We ran r2SCAN+rVV10 on rev-vdW-DF2 geometries on an ordered monolayer of the amine C12H27N (R-NH2 → RNH2*, R = dodecyl) on (0001) face of bare titanium (5.39 molecules per nm², 2 per cell) (remark: not checked against measurements; r2SCAN+rVV10's magnetism here may be an artefact; without spin, though the layer may be magnetic) and found that its reaction energy per molecule (from the uncoated surface and the gas, negative if favourable) is -2.01 eV. We ran rev-vdW-DF2 on an ordered monolayer of the amine C10H6F17N (R-NH2 → RNH2*, R = 1H,1H,2H,2H-perfluorodecyl) on uncovered (110) surface of TiO2 with the rutile structure (2.61 molecules per nm², 1 per cell) (remark: not checked against measurements; sensitive to the slab's thickness) and found that its reaction energy per molecule (from the uncoated surface and the gas, negative if favourable) is -2.03 eV and its reaction energy per area (from the uncoated surface and the gas, negative if favourable) is -5.3 eV/nm².